Q: What does r2SCAN0 give for ordered Ba0.5Sr0.5Zr0.5Ti0.5O3 (space group Pmmm, no. 47) (remark: doubtful: it includes the strain energy of another functional's geometry)?
A: The mixing enthalpy with respect to P4/mmm Ba2ZrTiO6 and P4/mmm Sr2ZrTiO6 is 2.832 meV/atom.